Crystal, Space group, Case, Functional, Remark, Heat of formation [eV per atom]
Zr2Co2BiSb, P-4m2, 1 + 1 superlattice, vdW-DF2, -, -0.45
SrLa2S2F4, "I4/mmm, no. 139", -, PET-MAD-S 1.6 (machine-learned potential), -, -3.76
ordered CdSe0.75Te0.25, "R3m, no. 160", -, PBEsol, -, -0.51
BiSb3Se6, "Pm, no. 6", -, PET-MAD-S 1.6+D3(BJ) (machine-learned potential), -, -0.33
NiPtAu8, P4/m, -, MS-B86bl, -, 0.04
Pt2Cu3Al3, "P-62m, no. 189", -, HSE06, doubtful: it includes the strain energy of another functional's geometry, -0.64
Ba2OS, "R-3m, no. 166", -, PBEsol, -, -2.27
Co2PtNi, "I4/mmm, no. 139", -, PBEsol, -, -0.05
ReAlB4, "P6/mmm, no. 191", -, RPA@r²SCAN, doubtful: it includes the strain energy of another functional's geometry, 0.09
V2CrFe, Fm-3m, -, HSE06, -, 0.28
HfZr2MoN4, "I4/mmm, no. 139", -, PBEsol, -, -1.50
Sc3Pt2Sn3, "P-62m, no. 189", -, r2SCAN, -, -0.97